{"compound": "In₂AlAsSb₂", "space_group": "Imm2, no. 44", "system": "(001)-plane biaxial strain: -3%", "method": "LDA", "remark": "without LO-TO splitting", "highest phonon wavenumber at q = 0 (without LO–TO splitting) [cm⁻¹]": 338}
{"compound": "HfPtTe₄", "space_group": "P2/m, no. 10", "system": "fixed MoPtTe₄ cell", "method": "rev-vdW-DF2", "average DOS within approximately ±0.2 eV of the Fermi level [states/eV per atom]": 0.430}
{"compound": "Pb4SnSeTe4", "space_group": "R3m", "method": "GFN1-xTB (tight binding)", "V/N [Å³ per atom]": 28.3}
{"compound": "HfTa₂Fe", "space_group": "P4/mmm, no. 123", "method": "LDA", "magnetic moment [μ_B/atom]": 0.10}